Computed values

compound  space group  case  method  result  measured
Ta5N6  P63/mcm  -  DFT-PBE  cell parameter a 5.218 Å; lattice parameter c 10.45 Å; crystallographic density D_x 13.33 g cm⁻³; mean nearest-neighbour (NN) spacing 2.155 Å; minimum first-shell coordination distance d_min of N 2.142 Å; longest N–neighbour distance in the first coordination sphere 2.206 Å  a = 5.213, c = 10.426 Å (hexagonal)
Sr2HfPbO6  Amm2  on the lattice of Sr2HfTiO6  DFT-PBEsol  mean nearest-neighbour (NN) spacing 2.124 Å; ⟨d⟩ from the Pb site to its 4 NNs 2.015 Å  -
tetragonal S₅TaV  I4mm, No. 107  -  optB88-vdW  near-Fermi-level density of states (DOS, window half-width ≈ 0.2 eV) 0.614 states/eV per atom  -
orthorhombic Br₆CdCs₂Pb  Pmm2, No. 25  -  DFT (LDA)  average electron effective mass 0.31 m_0  -